Calculated properties

Q: What does r²SCAN give for berthierite (FeSb2S4) (Pnma)?
A: The principal component of the electric field gradient at the iron site is 17.1 ×10²¹ V/m² and the η of the EFG at Fe is 0.02.